Calculated properties

[HSE06 on r2SCAN geometries] amorphous InGaZnO4 (cooled at 3 K/ps), O atom (bonded to 2 In, 1 Ga and 1 Zn at 1.91 to 2.54 Å), defect-free, quenched sample 8 (remark: such values missed their lab check; a learned potential made the glass): ¹⁷O C_Q = 4.03 MHz
[LAK on r2SCAN geometries] amorphous indium gallium zinc oxide with an atomic ratio of In:Ga:Zn = 4:2:3, O atom (bonded to 3 In and 1 Zn; 2.98 Å from the defect) at an O vacancy holding one H (charge +1; as H on metal; the missing O was bonded to 3 In; nearest metals In at 2.1 Å, In at 2.2 Å, In at 2.4 Å, In at 3.1 Å and In at 3.2 Å) (remark: such values missed their lab check; a learned potential made the glass; the sign means little, as η is near 1): ¹⁷O C_Q = 2.47 MHz
[HSE06 on r2SCAN geometries] amorphous indium gallium zinc oxide with an atomic ratio of In:Ga:Zn = 1:3:2, O atom (bonded to 2 Ga and 1 Zn; 3.61 Å from the defect) at an O vacancy (charge +2; the missing O was bonded to 1 In, 1 Ga and 1 Zn; nearest metals Zn at 1.7 Å, Ga at 2.0 Å, In at 2.3 Å, Ga at 2.6 Å and Ga at 2.8 Å) (remark: such values missed their lab check; a learned potential made the glass): ¹⁷O C_Q = 4.38 MHz
[DFT (r2SCAN)] amorphous indium gallium zinc oxide with an atomic ratio of In:Ga:Zn = 3:1:2, O atom (bonded to 3 In; 3.99 Å from the defect) at interstitial H (charge -1; as H on metal; nearest metals In at 1.8 Å, In at 2.0 Å, In at 2.8 Å, In at 3.0 Å and In at 3.4 Å) (remark: such values missed their lab check; a learned potential made the glass; usually not the lowest form at this charge; includes a lasting rearrangement of the glass): ¹⁷O C_Q = 4.49 MHz, quadrupolar asymmetry = 0.21
[LAK on r2SCAN geometries] amorphous Ga₂O₃ (a-Ga₂O₃), O atom (bonded to 3 Ga; 3.86 Å from the defect) at an O vacancy holding two H (charge +2; as one H on metal and a hydroxyl; the missing O was bonded to 3 Ga; nearest metals Ga at 1.8 Å, Ga at 1.9 Å, Ga at 2.2 Å, Ga at 2.8 Å and Ga at 2.9 Å) (remark: such values missed their lab check; a learned potential made the glass): ¹⁷O C_Q = 4.44 MHz
[DFT (r2SCAN)] amorphous indium gallium zinc oxide with an atomic ratio of In:Ga:Zn = 1:1:2, O atom (bonded to 2 In and 2 Zn; 2.51 Å from the defect) at an O vacancy (charge +2; the missing O was bonded to 1 In and 3 Zn; nearest metals Zn at 2.0 Å, Zn at 2.0 Å, Zn at 2.3 Å, In at 2.4 Å and In at 3.3 Å) (remark: such values missed their lab check; a learned potential made the glass; includes a lasting rearrangement of the glass): ¹⁷O C_Q = 1.99 MHz, quadrupolar asymmetry = 0.71
[HSE06 on r2SCAN geometries] amorphous In₂O₃ (a-In₂O₃), O atom (bonded to 4 In at 2.10 to 2.31 Å), defect-free quenched configuration #3 (remark: such values missed their lab check; a learned potential made the glass): ¹⁷O C_Q = 1.61 MHz